First-principles data

1. gaseous ScCl2Br, name: bromodichloroscandium: ωB97M-V//ωB97X-D3(BJ) Br 4p component of the MO emptied upon vertical ionization 84 %, Cl 3p component of the MO emptied upon vertical ionization 13 %, rms radius of the hole orbital for vertical ionization 1.8 Å
2. gaseous AlClBr2, name: dibromochloroaluminium: ωB97M-V//ωB97X-D3(BJ) Br 4p component of the MO emptied upon vertical ionization 93 %, Cl 3p component of the MO emptied upon vertical ionization 7 %, rms radius of the hole orbital for vertical ionization 2.3 Å
3. gaseous CFBr3, name: tribromofluoromethane: ωB97M-V//ωB97X-D3(BJ) Br 4p component of the MO emptied upon vertical ionization 100 %, rms radius of the hole orbital for vertical ionization 2.2 Å
4. gaseous GeHBr3, name: tribromogermane: ωB97M-V//ωB97X-D3(BJ) Br 4p component of the MO emptied upon vertical ionization 100 %, rms radius of the hole orbital for vertical ionization 2.5 Å
5. gaseous GaHBr2, name: dibromohydridogallium: ωB97M-V//ωB97X-D3(BJ) Br 4p component of the MO emptied upon vertical ionization 99 %, rms radius of the hole orbital for vertical ionization 2.3 Å
6. gaseous SiHCl2Br, name: bromodichlorosilane: ωB97M-V//ωB97X-D3(BJ) Br 4p component of the MO emptied upon vertical ionization 78 %, Cl 3p component of the MO emptied upon vertical ionization 21 %, rms radius of the hole orbital for vertical ionization 1.9 Å
7. gaseous GeBr4, name: germanium tetrabromide: ωB97M-V//ωB97X-D3(BJ) Br 4p component of the MO emptied upon vertical ionization 100 %, rms radius of the hole orbital for vertical ionization 2.3 Å
8. gaseous PF2Br, name: bromodifluorophosphine: ωB97M-V//ωB97X-D3(BJ) Br 4p component of the MO emptied upon vertical ionization 51 %, P 3p component of the MO emptied upon vertical ionization 20 %, P 3s component of the MO emptied upon vertical ionization 16 %, F 2p component of the MO emptied upon vertical ionization 10 %, rms radius of the hole orbital for vertical ionization 1.8 Å
9. gaseous TaCl2Br3, name: tribromodichlorotantalum: ωB97M-V//ωB97X-D3(BJ) Br 4p component of the MO emptied upon vertical ionization 97 %, rms radius of the hole orbital for vertical ionization 2.2 Å
10. gaseous RhBr(CO), name: bromo(carbonyl)rhodium: ωB97M-V//ωB97X-D3(BJ) Br 4p component of the MO emptied upon vertical ionization 81 %, Rh 4d component of the MO emptied upon vertical ionization 14 %, rms radius of the hole orbital for vertical ionization 1.8 Å
11. gaseous IrBr(CO), name: bromo(carbonyl)iridium: ωB97M-V//ωB97X-D3(BJ) Br 4p component of the MO emptied upon vertical ionization 69 %, Ir 5d component of the MO emptied upon vertical ionization 22 %, O 2p component of the MO emptied upon vertical ionization 4 %, rms radius of the hole orbital for vertical ionization 2.0 Å
12. gaseous CoOBr2, name: dibromooxocobalt: ωB97M-V//ωB97X-D3(BJ) (remark: spin-contaminated) Br 4p component of the MO emptied upon vertical ionization 97 %, rms radius of the hole orbital for vertical ionization 2.4 Å
13. gaseous GaBr3(CO), name: tribromo(carbonyl)gallium: ωB97M-V//ωB97X-D3(BJ) Br 4p component of the MO emptied upon vertical ionization 100 %, rms radius of the hole orbital for vertical ionization 2.3 Å
14. gaseous ZrCl3Br, name: bromotrichlorozirconium: ωB97M-V//ωB97X-D3(BJ) Br 4p component of the MO emptied upon vertical ionization 81 %, Cl 3p component of the MO emptied upon vertical ionization 16 %, rms radius of the hole orbital for vertical ionization 1.9 Å
15. gaseous PbBr2, name: lead dibromide: ωB97M-V//ωB97X-D3(BJ) Br 4p component of the MO emptied upon vertical ionization 74 %, Pb 6s component of the MO emptied upon vertical ionization 13 %, Pb 6p component of the MO emptied upon vertical ionization 11 %, rms radius of the hole orbital for vertical ionization 2.4 Å
16. gaseous RuBr(CO)2, name: bromodicarbonylruthenium: ωB97M-V//ωB97X-D3(BJ) Br 4p component of the MO emptied upon vertical ionization 52 %, Ru 4d component of the MO emptied upon vertical ionization 35 %, O 2p component of the MO emptied upon vertical ionization 6 %, C 2p component of the MO emptied upon vertical ionization 6 %, rms radius of the hole orbital for vertical ionization 2.0 Å
17. gaseous CCl3Br, name: bromotrichloromethane: ωB97M-V//ωB97X-D3(BJ) Br 4p component of the MO emptied upon vertical ionization 74 %, Cl 3p component of the MO emptied upon vertical ionization 26 %, rms radius of the hole orbital for vertical ionization 1.8 Å